Simulation summary

compound, space group, case, functional, remark, result
CH₃Cl on the mixed aluminum/rhodium-terminated RhAl (110) surface, -, -, rev-vdW-DF2, -, ΔZPE_ads 0.02 eV; net charge of the adsorbed species by Bader analysis 0.02 e; adsorption-induced work function change at a coverage of one adsorbate per 1.01 nm² -0.74 eV; highest harmonic wavenumber of the adsorbate 3084 1/cm
two-atom system of uncharged Cu and I in free space, -, "ΔE = E_pair − ΣE_atom, lowest electronic state identified", scalar-relativistic ωB97M-V, not checked against measurements, energy relative to the separated atoms at R = 1.3 Å 38.12 eV; energy relative to the separated atoms at R = 1.4 Å 23.48 eV; energy relative to the separated atoms at R = 1.5 Å 13.95 eV; energy relative to the separated atoms at R = 1.6 Å 7.683 eV; energy relative to the separated atoms at R = 1.8 Å 0.853 eV; energy relative to the separated atoms at R = 2 Å -1.967 eV
"near-interface regular oxygen atom, a-HfO₂ on a-InGaZn₄O₇", -, "2.9 Å into the amorphous InGaZn4O7 from interface 2, total charge +1, reaction: O-H → H on another O, sought towards the channel's middle", r2SCAN meta-GGA, one path at one site in one model; the reactants have a lower arrangement; not checked against measurements, forward reaction barrier 0.34 eV; reaction energy 0.17 eV
amorphous Si3N4 with 4.3 NH2 and 4.3 NH per nm², -, "reaction N-H* + HfCp2Cl2 → N-Hf(C5H5)2Cl* + HCl (HfCp2Cl2 = dichlorobis(cyclopentadienyl)hafnium), 1.16 nm² cell, gas at 10 Pa", transition-state theory on rev-vdW-DF2//r²SCAN+rVV10, this method missed its lab check on sticking probabilities; its edge-sharing tetrahedra may be unusually reactive; one patch of a glass that a learned potential made; the slab has a lower form, log10 of the reactive sticking probability at 250 °C -7.3
"In₂O₃(111) (bixbyite, clean surface)", -, "surface In atom (bonded to 5 O, and to O of the adsorbate; 1.2 Å below the adsorbate-free surface's top heavy atom; one of 2 alike) beside reacted acetic acid (split into C2H3O2 (on In) and H (on O)), adsorption density 0.56 nm⁻²", r²SCAN on r²SCAN+rVV10 geometries, other products may be lower, atoms-in-molecules (AIM) charge on In in the ground state 1.95 e; atoms-in-molecules (AIM) charge on In with the core vacancy present and its charge counted 2.38 e; range of initial-state In 3d5/2 core-level shifts among like atoms (max − min) 0.15 eV
H-terminated Si(100)-(2×1) with one H per dimer atom, -, "reaction Si-H* + SiMe3Cl → Si-Cl* + SiHMe3 (ligand's swap with surface hydrogen), 1.18 nm² simulation cell", rev-vdW-DF2//r²SCAN+rVV10, not checked against measurements, "ΔE_ads before reaction (negative if bound) -0.31 eV; energy of the separated products relative to the separated reactants 0.17 eV; energy of reaction from isolated reactants to adsorbed products, before any product desorbs -0.10 eV; product desorption energy 0.27 eV"
2H-molybdenum disulphide, "P6₃/mmc, #194", Zn substituting for Mo, r²SCAN+rVV10 with HSE06 band edges, -, "E_ZPL (hole capture, initial charge -2) 1.05 eV; structural relaxation energy after a defect of charge -2 captures a hole 0.03 eV; 300 K emission peak width (FWHM) for capture of a VBM hole by the -2 charge state 0.09 eV"
clean Pt(111) surface, -, "reaction Hf(NMe2)4 → C8H23HfN4* + H* (by C-H scission; Hf(NMe2)4 = tetrakis(dimethylamido)hafnium) at a full inhibitor layer of 3-hexyne (bound by hexyne → C6H9* + ½ H2; 3.0 per nm²), 1.67 nm² periodic slab model", rev-vdW-DF2//r²SCAN+rVV10, "not checked against measurements; a product has no bond to the surface, and might desorb", "final-state energy with products adsorbed, relative to reactants at infinite separation 0.46 eV"